First-principles data

Crystal & System & Method & Remark & ⁶⁷Zn quadrupole coupling constant (C_Q) [MHz] \\
\hline
a-InGaZnO$_{4}$ (cooling rate 3 K/ps) & Zn atom (bonded to 4 O and 1 H; to 4 O without the defect; 1.84 Å from the defect) at an O vacancy holding one H (charge -1; as H on metal; the missing O was bonded to 2 Ga and 2 Zn; nearest metals Zn at 1.3 Å, Zn at 1.6 Å, Ga at 2.3 Å, In at 2.8 Å and Ga at 3.2 Å) & LAK on r²SCAN geometries & such values missed their lab check; a learned potential made the glass; it may ionize in a larger cell; metals trap two of the electrons, and in HSE06 such forms are almost never as stable as charge +1 & -10.4 \\